Computed values

Calculations on AlB₅As₆ (Amm2) (under an applied pressure of 2 GPa) with DFT (LDA) (remark: doubtful) yield a near-Fermi-level density of states (DOS, window half-width ≈ 0.4 eV) of 0.093 states/eV per atom.
With PET-OMAD-S (machine-learned potential), we obtain for TaPdGe (P-62m) an average volume per atom of 15.5 A^3/atom.